First-principles data

Experimentally, unstrained BaCO3 (witherite, Pnma) has a refractive index of 1.6 (powder, pigment, direction-averaged). HSE06+BSE gives barium carbonate (BaCO3) (space group R3m, #160) (+1% (0001) biaxial strain, out-of-plane dimension fixed) an Eb^exc of the direct-exciton ground state of 2.135 eV and a n_BSE(589 nm) of 1.779.
G0W0+BSE predicts that the magnesium tantalum nitride Mg2TaN3 (space group Cmc21, #36) has an Eb^exc of the direct-exciton ground state of 0.478 eV and a n_BSE(589 nm) of 2.292.
G0W0+BSE predicts that strontium hexafluorozirconate (SrZrF6) (space group Fm-3m, #225) has an Eb^exc of the direct-exciton ground state of 3.913 eV, an excitation energy of the lowest-lying bright excitonic state of 7.663 eV and a n_BSE(589 nm) of 1.393.
HSE06+BSE gives Sr3HgF8 (space group Pm-3m) an Eb^exc of the direct-exciton ground state of 2.001 eV and a n_BSE(589 nm) of 1.599.
HSE06+BSE gives Ba4Ta2O9 (space group P63/m) (remark: doubtful: differences from other cells or methods may come from unequal k-meshes, smearings or other settings) an Eb^exc of the direct-exciton ground state of 1.058 eV.
HSE06+BSE gives the zinc molybdenum oxide Zn2MoO5 (space group C2, #5) (under 6 GPa) an Eb^exc of the direct-exciton ground state of 0.884 eV, an excitation energy of the lowest-lying bright excitonic state of 3.001 eV and a n_BSE(589 nm) of 2.421.
HSE06+BSE predicts that ScVO4 (space group Cmcm) (on the lattice of AlVO4) has an Eb^exc of the direct-exciton ground state of 0.716 eV, an excitation energy of the lowest-lying bright excitonic state of 3.754 eV and a n_BSE(589 nm) of 2.293.
HSE06+BSE gives Na3TeO3F3 (space group R3, #146) an Eb^exc of the direct-exciton ground state of 2.743 eV and an excitation energy of the lowest-lying bright excitonic state of 2.745 eV.